Compound, Space group, Case, Theory, Remark, Result, measured
Ti2CN, Pmmn, -0.8% uniaxial strain along [010], DFT-r2SCAN, -, density of states within about 0.2 eV of the Fermi energy 0.271 states/eV per atom; strain energy 1.165 meV atom⁻¹; uniaxial stress (tension positive) -4.446 GPa, -
PtRu2Ni, P-6m2, -, WC, -, density of states within about 0.2 eV of the Fermi energy 1.336 states/eV per atom; ⟨vF⟩ 2.961 10⁵ m/s, -
ScZn3B, Pm-3m, -, DFT-r2SCAN, -, density of states within about 0.2 eV of the Fermi energy 0.593 states/eV per atom, -
Pb2CaFeO4, Pmmm, -, DFT-PBEsol, -, density of states within about 0.2 eV of the Fermi energy 0.270 states/eV per atom; DOS spin polarization near EF -54.13 %; highest spin magnetic moment among all atomic sites 2.912 μB, -
TiWMoC2, R3m, -, DFT (LDA), -, density of states within about 0.2 eV of the Fermi energy 0.700 states/eV per atom, -
Zr3Sn, Fm-3m, in the unit cell of Ti3Sn, DFT-r2SCAN, -, density of states within about 0.2 eV of the Fermi energy 1.082 states/eV per atom; ⟨vF⟩ 3.106 10⁵ m/s, -
platinum digermanide (PtGe2), Pnnm, +1% (001) biaxial strain, DFT-PBEsol, -, density of states within about 0.2 eV of the Fermi energy 0.370 states/eV per atom; strain energy 2.500 meV atom⁻¹; direction-averaged in-plane stress σip (positive for tension) 2.645 GPa, -
Ni3Sn2Sb2, C2/m, under uniaxial strain of +1.5% in the [001] direction, DFT (LDA), -, density of states within about 0.2 eV of the Fermi energy 0.404 states/eV per atom; strain energy 1.397 meV atom⁻¹; uniaxial stress (tension positive) 1.667 GPa, -
HfTa2C3, Immm, -1.5% (001) biaxial strain, LDA+SOC, -, density of states within about 0.2 eV of the Fermi energy 0.277 states/eV per atom, -
WReO6, P4/mmm, at 3 GPa, DFT-PBEsol, -, density of states within about 0.2 eV of the Fermi energy 0.163 states/eV per atom, -
AuCu3-type YSn3, Pm-3m, -, DFT-r2SCAN, -, density of states within about 0.2 eV of the Fermi energy 0.521 states/eV per atom; ⟨vF⟩ 7.778 10⁵ m/s; Hill shear modulus 17.79 GPa; Young's modulus E in the Hill approximation 48.78 GPa; C11 74.43 GPa; C12 57.11 GPa, -
Hf2CN, P4/mmm, -, DFT-PBE, -, density of states within about 0.2 eV of the Fermi energy 0.220 states/eV per atom; ⟨vF⟩ 9.014 10⁵ m/s; Hill shear modulus 196.0 GPa; Young's modulus E in the Hill approximation 468.9 GPa; C11 511.1 GPa; C12 153.3 GPa, -
Ni3Sb, Pmmn, +2% uniaxial strain along [001], DFT-PBE, -, density of states within about 0.2 eV of the Fermi energy 0.769 states/eV per atom; strain energy 2.080 meV atom⁻¹; uniaxial stress (tension positive) 2.555 GPa, -
NbCo2, Fd-3m, -, DFT-r2SCAN, -, density of states within about 0.2 eV of the Fermi energy 1.442 states/eV per atom, -
IrCoAl2, P4/mmm, "under uniaxial strain of +2.4% in the [100] direction, other dimensions fixed", DFT (LDA), -, density of states within about 0.2 eV of the Fermi energy 0.380 states/eV per atom; ⟨vF⟩ 3.433 10⁵ m/s; highest spin magnetic moment among all atomic sites 0.000 μB, -
ordered Ta0.5Nb0.5Mo, P2/m, -, DFT-PBEsol, -, density of states within about 0.2 eV of the Fermi energy 0.643 states/eV per atom; ⟨vF⟩ 6.198 10⁵ m/s, -
Fe2Co3Ni3, P-4m2, -, DFT-PBEsol, -, density of states within about 0.2 eV of the Fermi energy 0.793 states/eV per atom; DOS spin polarization near EF -59.82 %; highest spin magnetic moment among all atomic sites 2.803 μB, -
LuYCo4, F-43m, FM state, DFT-PBEsol, -, density of states within about 0.2 eV of the Fermi energy 1.207 states/eV per atom; DOS spin polarization near EF -68.93 %; highest spin magnetic moment among all atomic sites 1.142 μB, -
ScSn3As4, Pm-3m, -, DFT-PBE, -, density of states within about 0.2 eV of the Fermi energy 0.282 states/eV per atom; Hill shear modulus 39.06 GPa; Young's modulus E in the Hill approximation 98.75 GPa; C11 161.2 GPa; C12 24.08 GPa; C44 26.31 GPa, -
rock-salt HfN, Fm-3m, -, DFT-PBE, -, density of states within about 0.2 eV of the Fermi energy 0.308 states/eV per atom; ⟨vF⟩ 10.70 10⁵ m/s, -
AgCu5Sn2, Pm, +1.5% uniaxial strain along [100], LDA (VWN), -, density of states within about 0.2 eV of the Fermi energy 0.264 states/eV per atom, -
elemental iron (Fe), Fm-3m, -, DFT-PBEsol, doubtful, density of states within about 0.2 eV of the Fermi energy 1.632 states/eV per atom; ⟨vF⟩ 3.708 10⁵ m/s; Hill shear modulus 193.1 GPa; Young's modulus E in the Hill approximation 481.7 GPa; C11 471.9 GPa; C12 241.3 GPa, "Fe (Im-3m): shear modulus = 81.6 GPa (293 K), Young's modulus = 211.4 GPa (293 K, soft iron)"
VNiTa2Si2, Amm2, at 6 GPa, DFT-PBE, -, density of states within about 0.2 eV of the Fermi energy 0.666 states/eV per atom, -
NbWSe4, P-6m2, -, DFT (LDA), -, density of states within about 0.2 eV of the Fermi energy 0.466 states/eV per atom, -
PdIrGe, P63/mmc, 4 GPa, SCAN, -, density of states within about 0.2 eV of the Fermi energy 0.507 states/eV per atom, -
Pt4GeV, P-6m2, +1.2% (0001) biaxial strain, DFT (LDA), -, density of states within about 0.2 eV of the Fermi energy 0.948 states/eV per atom; DOS spin polarization near EF 27.88 %; highest spin magnetic moment among all atomic sites 0.925 μB, -
Si3Ge2Sn, P3m1, -, DFT-PBE, -, density of states within about 0.2 eV of the Fermi energy 0.069 states/eV per atom, -
NiPdSi2, P21, +4.5% (100) biaxial strain, AM05, -, density of states within about 0.2 eV of the Fermi energy 0.241 states/eV per atom, -
ZrTi2N3, I4/mmm, -, DFT-r2SCAN, -, density of states within about 0.2 eV of the Fermi energy 0.377 states/eV per atom, -
ordered Ta0.5Nb0.5N, P-6m2, -, DFT-PBE, -, density of states within about 0.2 eV of the Fermi energy 0.188 states/eV per atom; ⟨vF⟩ 4.570 10⁵ m/s, -
ordered Zr0.5Ti0.5PtSi2, Pm, -1.5% (010) biaxial strain, DFT-PBE, -, density of states within about 0.2 eV of the Fermi energy 0.369 states/eV per atom; strain energy 4.590 meV atom⁻¹; direction-averaged in-plane stress σip (positive for tension) -3.108 GPa, -
TiPtSe4, P-3m1, -, LDA (VWN), -, density of states within about 0.2 eV of the Fermi energy 0.301 states/eV per atom, -